First-principles data

a Ga vacancy near the interface of pseudomorphic Al0.25Ga0.75N on GaN(0001), 3.6 Å into the GaN from interface 1, the Ga face, (0001), of GaN against Al0.25Ga0.75N, at a site bonded to 4 N
functional: HISS
remark: one site in one model; a broken-symmetry spin state; the same calculation in HSE06 missed its lab check
effective correlation energy U_eff at charge state 0: 0.45 eV

an extra Bi atom in amorphous Si3N4, charge +1, mean over cells
functional: r²SCAN
remark: a learned potential made the glass
q_Bader(Bi) at the migration saddle: 0.84 e
saddle-point strain energy of the amorphous network during migration: 6.00 eV

the gas-phase dissociative electron attachment e⁻ + SiCpH3 → SiCpH2⁻ + H
functional: B2GP-PLYP-D3(BJ)//ωB97X-D3(BJ)
remark: not checked against measurements
thermochemical onset at 0 K: 2.29 eV

aqueous cleavage of the Si-Si bond of SiH(NH2)2-SiH3 (a cluster model of silicon-rich nitride) by HF, 3 added explicit waters, c(etchant) = 1 mol/L, along the associative path
functional: ωB97M-V/SMD//B3LYP-D4
remark: this method missed its lab check
ΔG(separated reactants → reactant complex) at 25 °C: 6.5 kJ mol⁻¹
first transition-state free energy referenced to the reactants at infinite separation (silicon–fluorine bond formation, 25 °C): 8.0 kJ mol⁻¹
ΔG(INT1, adduct) at 25 °C relative to separated reactants: -43.7 kJ mol⁻¹
G(INT2, adduct) − G(separated reactants) at 25 °C: 9.2 kJ mol⁻¹
ΔG(TS3, Si–O formation) vs. separated reactants at 25 °C: 17.0 kJ mol⁻¹
Gibbs free energy of the third intermediate (adduct) relative to the separated reactants at 25 °C: -65.4 kJ mol⁻¹

BaF2(111), reaction Ba* + F* + HCl(g) → BaCl* + HF(g) at a top Ba atom (originally bonded to 7 F), cell area 1.48 nm²
functional: RPBE//r²SCAN+rVV10
remark: not checked against measurements
ΔE_uptake of the ligand: -0.12 eV

bare RuAl(110), surface Al atom (bonded to 6 Ru and 2 Al, and to Ru of the adsorbate; 0.1 Å below the adsorbate-free surface's top heavy atom; one of 2 alike) beside intact adsorbed RuCp2, coverage 1.00 per nm²
functional: RPBE ΔSCF on r²SCAN+rVV10 geometries
remark: its lab check passed, but had no case like this; partly dissociated, with a bond stretched by over 18%; at best metastable, as a reacted form is lower
Al 2p3/2 BE shift from the substrate signal: 0.11 eV

Ga interstitial in a-TiN, largest interstitial voids as initial sites, relaxed, arithmetic mean over sites
functional: RPBE on r²SCAN geometries
remark: the same calculation in r2SCAN missed its lab check; a learned potential made the glass; a lower path may be missing; other atoms move most in some hops; the glass settled further at some sites; single hops understate the barrier to diffusion
lowest barrier for a single hop: 1.47 eV

2H-MoS2 (space group P63/mmc), H_{i}-Se_{S}, 2H polytype, experimental lattice constants, charge state +1
functional: r²SCAN
remark: such values missed their lab check, which had only other elements
Mo 3d EB(defective) − EB(pristine) in the initial-state picture for an atom 5.6 Å from the defect centre: 0.21 eV

bare Ta(110), reaction C5H5* → C5H4* + H* (ligand's decomposition on a metal; following CpH → C5H5* + H), 1.23 nm² cell
functional: r²SCAN+rVV10
activation energy Ea: 0.76 eV
Ea,rev: 1.39 eV

As DB (backed by 2 Ga + 1 In) near the Al2O3/In0.5Ga0.5As(110) interface, 1.1 Å into the In0.5Ga0.5As from interface 2, the lower (110) face of In0.5Ga0.5As against Al2O3, total charge -1, reaction: As-H + H in a bond of the channel → bare As + H2
functional: r²SCAN
remark: one path at one site in one model; the reactants have a lower arrangement; the products have a lower arrangement; not checked against measurements
energy of reaction (final minus initial state): -0.94 eV

cyclo[C(CH2CO)CHCHCHCH]* → cyclo[C(CH2C)CHCHCHCH]* + O* on Ir(100)
functional: rev-vdW-DF2
remark: this method missed its lab check
forward barrier Ea,fwd, referenced to the adsorbed reactant: 0.86 eV

amorphous mixed oxide of indium, gallium and zinc in the atomic proportions 2:1:2, In atom (with a share of the trapped electrons; neighbours O at 2.11, 2.23, 2.24, 2.25 and 2.41 Å; nearest metal In at 2.93 Å; 1.97 Å from the defect) at an O vacancy (charge 0; the missing O was bonded to 2 In and 1 Ga; nearest metals In at 1.5 Å, In at 2.0 Å, Ga at 2.1 Å, Ga at 3.2 Å and Zn at 3.4 Å)
functional: r²SCAN
remark: not checked against measurements; a learned potential made the glass; with the core hole its sign may differ
ΔEB(In 1s, initial state) with respect to the pristine-film In average: 0.00 eV
initial-state ΔBE(In 1s) vs. the same atom without the defect: 0.36 eV

amorphous InZnO_x (In/Zn = 1/1), In atom (bonded to 6 O; 3.43 Å from the defect) at interstitial H (charge +1; as a hydroxyl; nearest metals In at 2.6 Å, Zn at 2.6 Å, In at 2.6 Å, In at 2.7 Å and In at 3.2 Å)
functional: r²SCAN
remark: not checked against measurements; a learned potential made the glass; without the cell's charged background, about 0.2 eV higher per unit of positive charge; with the core hole its sign may differ
ΔEB(In 1s, initial state) with respect to the pristine-film In average: 0.06 eV
initial-state ΔBE(In 1s) vs. the same atom without the defect: 0.40 eV

α-quartz SiO2 (space group P3221), C_{Si}-As_{Si}, lowest-energy structure taken separately for each charge
functional: HSE
remark: not checked against measurements
variation in defect formation energy with Fermi level at the top of the valence band, charge state +1, isotropic volume change of -1.5%: -70 meV
variation in defect formation energy with Fermi level at the top of the valence band, charge state +1, isotropic volume change of +1.5%: 76 meV
formation enthalpy change of the defect in charge state +1 with -2% equibiaxial strain in the (001) plane, Fermi energy at the valence-band edge: -198 meV
formation enthalpy change of the defect in charge state +1 with +2% equibiaxial strain in the (001) plane, Fermi energy at the valence-band edge: 211 meV
E_form(ε = -1%) − E_form(ε = 0), uniaxial σ ∥ [100], q = +1, EF = EV, lowest-energy orientation: -84 meV
E_form(ε = +1%) − E_form(ε = 0), uniaxial σ ∥ [100], q = +1, EF = EV, lowest-energy orientation: 29 meV

first transition state in the aqueous cleavage of the Si-C bond of Si(OH)3-CH2Si(OH)3 (a cluster model of SiC or SiCO) by F⁻, 3 further explicit waters, etchant at 1 mol/L, associative path; at this point: Si-F forms
functional: ωB97M-V/SMD//B3LYP-D4
Si(central)–C(leaving) Wiberg index: 0.75
charge of the central Si in Knizia's intrinsic atomic orbital scheme: 1.81 e
IAO atomic charge on the departing C atom: -1.19 e
Si-F Wiberg bond order (forming bond): 0.24

InAl3P4 (space group P-43m), Au_{Al}, alloy with an ordered atomic arrangement
functional: r²SCAN
remark: the spin is unsure
unpaired electron count at charge +2: 0.0
unpaired electron count at charge +1: 1
unpaired electron count at charge -1: 1
unpaired electron count at charge -2: 0.0
local magnetic moment on the Au atom in charge state +1, within its PAW sphere: 0.13 μB
local magnetic moment on the Au atom in charge state -1, within its PAW sphere: 0.19 μB

amorphous GaZnO_x (Ga/Zn = 2/1), Zn atom (bonded to 4 O; 3.33 Å from the defect) at an O vacancy holding one H (charge -1; as H on metal; the missing O was bonded to 3 Ga; nearest metals Ga at 1.5 Å, Ga at 2.0 Å, Zn at 2.7 Å, Ga at 2.8 Å and Zn at 3.4 Å)
functional: r²SCAN
remark: such values missed their lab check; a learned potential made the glass; metals trap two of the electrons
⁶⁷Zn NQCC (C_Q): 16.4 MHz
EFG tensor asymmetry: 0.84

(001) face of bare monoclinic HfO2, ordered monolayer of the sulfonic acid C10H5F17O3S (R-SO3H → RSO3* + H*, R = 1H,1H,2H,2H-perfluorodecyl, H* on a surface anion), packing density 3.79 molecules/nm², 1 per supercell
functional: rev-vdW-DF2
remark: this kind of calculation missed its lab check
height of the monolayer's topmost atom above that of the uncoated surface, excluding hydrogen atoms: 14.6 Å

Al interstitial in a-As2Se3, q = +1, cell-to-cell mean
functional: r²SCAN+rVV10 on r²SCAN geometries
remark: the same calculation in r2SCAN missed its lab check; a learned potential made the glass; the guest binds to a flaw of the glass in some cells
effective migration barrier over 10 Å, measured from the lowest site: 1.82 eV

an O vacancy near the interface of orthorhombic HfO2(100) on amorphous Al2O3, 2.8 Å into the orthorhombic HfO2 from interface 2, at a site bonded to 4 Hf, Fermi level at the VBM of orthorhombic HfO2, against O2 molecules
functional: r²SCAN
remark: one site in one model; not checked against measurements
E_form(q = +1): 3.48 eV
E_form(q = 0): 6.44 eV
E_form(q = -1): 10.92 eV
E_form(q = -2): 15.71 eV

protonolysis reaction Mo(OH)3F3(g) + H2O(g) → Mo(OH)4F2(g) + HF(g)
functional: ωB97X-D3(BJ)
r(Mo–F) of the reacting bond in the first reactant: 1.87 Å
Mo-F Mayer BO (reacting bond, reactant 1): 0.88
Hirshfeld partial charge on the Mo atom of the first reactant: 1.07 e
internuclear distance of the reacting H–O bond in the second reactant: 0.96 Å
Mayer bond order (MBO) of the reactive H–O bond in the second reactant: 1.00

amorphous mixed oxide of indium, gallium and zinc in the atomic proportions 1:2:1, O atom (bonded to 3 Ga; 3.48 Å from the defect) at an O vacancy (charge +2; the missing O was bonded to 1 In, 1 Ga and 1 Zn; nearest metals Ga at 1.9 Å, Zn at 2.1 Å, In at 3.0 Å, In at 3.1 Å and In at 3.4 Å)
functional: r²SCAN
remark: not checked against measurements; a learned potential made the glass; the structure isn't a minimum in HSE06; includes a lasting rearrangement of the glass; without the cell's charged background, about 0.2 eV higher per unit of positive charge; with the core hole its sign may differ
ΔEB(O 1s, initial state) with respect to the pristine-film O average: 0.20 eV
initial-state ΔBE(O 1s) vs. the same atom without the defect: 0.00 eV

CF2 adsorbed on Pt(111), with a quarter layer of O in fcc hollows (2×2), coverage 0.94 per nm², intact
functional: r²SCAN+rVV10
remark: at best metastable, as a reacted form is lower in r2SCAN+rVV10; a bond of the surface opens
E_def,surf: 2.23 eV
adsorbate contribution to the deformation energy: 0.14 eV
adsorbate-surface interaction energy relative to the deformed fragments: -5.76 eV
Ec^nl contribution to E_ads: -0.21 eV
zero-point energy change upon adsorption (ΔZPE): 0.11 eV
highest harmonic wavenumber of the adsorbate: 1166 cm⁻¹

GaSb (F-43m) with Ca replacing 3.12% of the Ga atoms (5.5×10²⁰ cm⁻³), neutral-dopant supercell, cell held at the pristine r2SCAN+rVV10 lattice, point symmetry 3m at the site, spin-orbit coupling omitted
functional: LAK on r²SCAN geometries
remark: the same calculation in HSE06 missed its lab check; another form is close in energy, and other methods may prefer it
calculated change in Eg on adding as many holes to the undoped host in jellium: -0.005 eV
optical bandgap increase of the undoped host with as many holes in a homogeneous neutralizing background: 0.466 eV
optical mass of the pristine host at the same hole density with compensating jellium: 0.326 m₀
ħω_p (unscreened, undoped host with jellium background, equal hole density): 1.52 eV